First-principles data

crystal  symmetry  theory  principal EFG component V$_{zz}$ at the Y site [×10²¹ V/m²]  yttrium electric field gradient (EFG) asymmetry parameter  principal EFG component V$_{zz}$ at the In site [×10²¹ V/m²]  indium electric field gradient (EFG) asymmetry parameter  abs(C$_Q$) for In [MHz]  In NQR frequency ν$_{NQR}$ (highest line) [MHz]
hexagonal Y$_3$Ir$_2$In$_3$  P$\bar{6}$2m  r²SCAN  8.43  0.21  -10.1  0.80  188  29.7